Simulation summary

* LaCu2In3 [#191]: HSE06 bulk modulus 73 GPa
* CdSiBi2 [I-42d], +2% uniaxial strain along [100], other dimensions held: r²SCAN mean distance to the nearest neighbour 2.768 Å, shortest distance from Cd to its first shell of neighbours 2.923 Å, longest distance from Cd to its first shell of neighbours 2.925 Å
* CuHg2InTe4 [Cm], +3.6% biaxial strain in the (010) plane, other dimensions held: MACE-MPA-0 (machine-learned potential) (remark: without LO-TO splitting) top optical phonon 139 cm⁻¹
* ordered LuW0.5Mo0.5 [#99], at the lattice parameters of Sc2WMo: r²SCAN resistivity from phonons at 300 K (in the basal plane) 19.24 μΩ cm, resistivity from phonons at 300 K (along c) 31.80 μΩ cm, electron-phonon coupling constant λ 0.364, electrons' mean free path at 300 K 6.563 nm
* LiNbO3-type ZnTiO3 [R3c], -3% uniaxial strain along [0001]: r²SCAN+D3(BJ)-ATM (remark: without LO-TO splitting) top optical phonon 794 cm⁻¹
* TiMoWAl [#99]: GGA-PBEsol resistivity times mean free path, ρλ (mean over directions) 16.90 10⁻¹⁶ Ω m², resistivity times mean free path, ρλ (in the basal plane) 13.75 10⁻¹⁶ Ω m², resistivity times mean free path, ρλ (along c) 31.24 10⁻¹⁶ Ω m², Poisson's ratio (Hill average) 0.285, longitudinal speed of sound in a polycrystal 5.791 km/s, transverse speed of sound in a polycrystal 3.175 km/s
* LaAlCN2O2 [P3m1]: vdW-DF3-opt1 mean electron mass 1.27 electron masses
* MoCuAl4 [#139]: GGA-PBEsol density of states within about 0.2 eV of the Fermi level 0.161 states/eV per atom, shear modulus (Hill average) 71.77 GPa, Young's modulus (Hill average) 177.2 GPa, elastic constant C11 156.5 GPa, elastic constant C12 91.92 GPa, elastic constant C13 58.99 GPa
* stannite Cu2HgSnSe4: HISS calculated band gap 0.83 eV [experiment: band gap = 0.17 eV (stannite, 300 K, direct)]
* BeAg2SnTe2Se2 [#5]: r²SCAN volume 27.4 Å³ per atom
* tetragonal barium dioxide [#139], +1.5% strain applied along the [110] axis: GGA-PBEsol calculated smallest direct gap 2.066 eV
* AuAlS2 [#194]: RPA@r²SCAN energy of formation -0.96 eV per atom
* Y6ZnAg [I4/mmm]: GGA-PBEsol bulk modulus 50 GPa
* YClBr2 [C2/m], +2.25% biaxial strain in the (001) plane: r²SCAN+D3(BJ) (remark: without LO-TO splitting) top optical phonon 258 cm⁻¹
* Cu6SnWSe4S4 [#44]: PET-MAD-S 1.6 (machine-learned potential) volume 21.0 Å³ per atom
* Pb3MgGeTe5 [#160]: r²SCAN volume 31.5 Å³ per atom